With PET-OMat-S+D3(BJ) (machine-learned potential), we obtain for a (100)-oriented surface of ordered Si₀.₅Ge₀.₅O₂ [P2₁, monoclinic] (4.3 Å film) a surface energy of 0.6 J/m².